Computed values

Q: What does PBEsol give for a neutral vacancy on the Pb sublattice in tetragonal perovskite lead titanate (under +2% of biaxial strain in the (001) plane, 40-atom cell, from the pure elements)?
A: The formation energy is 4.52 eV.

Task: estimate the r2SCAN result for a neutral O interstitial defect in Ti2Zr2Si3Ge in P1 (32-atom cell, from the pure elements) (remark: doubtful: it includes the strain energy of another functional's geometry).
Answer: formation energy -1.82 eV

Task: estimate the PBEsol result for a neutral vacancy on the F sublattice in Be2KBO3F2 in R32 (36-atom cell, from the pure elements).
Answer: formation energy 6.70 eV

Task: estimate the SCAN result for a neutral W vacancy (next to 8 W) in NbW4 in I4/mmm (25-atom cell, W-rich) (remark: doubtful: it includes the strain energy of another functional's geometry).
Answer: formation energy 4.68 eV

Q: What does WC give for a neutral vacancy on the Sb sublattice (site 3 of 6) in AlGaSb2 in Pm (24-atom cell, from the pure elements) (remark: doubtful: it includes the strain energy of another functional's geometry)?
A: The formation energy is 3.02 eV.

Task: estimate the PBEsol result for a neutral In-on-P antisite defect (next to 6 In) in AlIn2P3 in P-3m1 (24-atom cell, from the pure elements).
Answer: formation energy 0.60 eV

Task: estimate the LDA result for a neutral vacancy on the Ru sublattice in B2 RuTi (32-atom cell, Ti-rich) (remark: doubtful: it includes the strain energy of another functional's geometry).
Answer: formation energy 1.65 eV

Q: What does revPBE+D3(BJ) give for a neutral vacancy on the N sublattice (4-fold site) in GaB2N2As in Cm (36-atom cell, from the pure elements) (remark: doubtful: it includes the strain energy of another functional's geometry)?
A: The formation energy is 3.42 eV.

Q: What does PBEsol give for neutral interstitial Ga in Ga4PAs3 in R3m (32-atom cell, from the pure elements) (remark: doubtful)?
A: The formation energy is 2.75 eV.

Q: What does PBEsol give for a neutral O vacancy (site 3 of 4) in LaYHf2O7 in Imma (44-atom cell, from the pure elements)?
A: The formation energy is 5.65 eV.

Q: What does PBEsol give for a neutral W-on-Pd antisite in WPtPd in Imm2 (under -1.2% of biaxial strain in the (001) plane (on the ordered crystal's own axes), 27-atom cell, from the pure elements)?
A: The formation energy is 1.13 eV.

Task: estimate the SevenNet-0+D3(BJ) (machine-learned potential) result for a neutral vacancy on the O sublattice in tetragonal lanthanum oxyfluoride in P4/nmm (24-atom cell, from the pure elements).
Answer: formation energy 7.52 eV

Q: What does PBE give for a neutral vacancy on the Te sublattice in Ge2STe in Cm (36-atom cell, from the pure elements)?
A: The formation energy is 2.13 eV.

Task: estimate the MACE-MPA-0 (machine-learned potential) result for a neutral O vacancy (site 3 of 4) in SnGeSi2O8 in Imm2 (36-atom cell, from the pure elements).
Answer: formation energy 4.77 eV

Task: estimate the PET-OMat-S (machine-learned potential) result for a neutral Li interstitial defect in SnSi4C3Ge2 in Cm (30-atom cell, from the pure elements).
Answer: formation energy 0.70 eV

Q: What does PET-OMat-S (machine-learned potential) give for a neutral vacancy on the Te sublattice in rock-salt lead telluride (32-atom cell, Te-rich)?
A: The formation energy is 1.85 eV.